Formula & System & Functional & Remark & Shortest bond length Mo-Mo [Å] & Longest bond length Mo-Mo [Å] & Bond length Mo-C (to the adsorbate) [Å] \\
\hline
pristine Mo(110) & surface Mo atom (bonded to 10 Mo, and to C of the adsorbate; level with the adsorbate-free surface's top heavy atom; one of 5 alike) beside reacted GaMe3 (split into CH3Ga (on Mo) and 2 × CH3 (on Mo)), at a coverage of 0.89/nm² & r²SCAN+rVV10 & other products may be lower & 2.65 & 3.17 & 2.43 \\